Crystal	Case	Functional	Remark	Result
the reaction Ti(CH3)Cl2* → Ti(CH3)Cl* + Cl* on N/Ti-terminated TiN(100)	-	rev-vdW-DF2	-	Ti-Cl distance in the transition state (breaking bond) 3.50 Å; magnitude of the transition state's imaginary frequency (rigid slab) 60 cm-1; net Bader charge on the adsorbate in the transition state -0.64 e; zero-point correction to the forward barrier -0.03 eV
reaction TiCpCl3* → TiCpCl2* + Cl* on Al-terminated Al3Ti(110) precovered with 7.1 CH3 per nm²	slab area 1.4 × 10⁻¹⁴ cm² per cell	rev-vdW-DF2	the layer has a lower arrangement that the search missed; the saddle has no imaginary mode on a rigid slab; the program warned about an electronic state; the search may have missed a lower arrangement of the layer; the layer is metastable	Ti-Cl distance in the transition state (breaking bond) 3.55 Å; zero-point correction to the forward barrier -0.03 eV